Calculated properties

underdense amorphous InGaZnO4 of density 4.75 g/cm³, In atom (with a share of the trapped electrons; neighbours O at 2.13, 2.13 and 2.22 Å; nearest metal Zn at 2.64 Å; 1.95 Å from the defect) at an O vacancy holding one H (charge -1; as H on metal; the missing O was bonded to 1 In, 1 Ga and 1 Zn; nearest metals In at 2.0 Å, Zn at 2.0 Å, Ga at 2.0 Å, Ga at 3.0 Å and Zn at 3.7 Å) by r2SCAN (remark: a learned potential made the glass; it may ionize in a larger cell; metals trap two of the electrons, and in HSE06 such forms are almost never as stable as charge +1) → number of s electrons gained within the atom's sphere on introducing the defect 0.25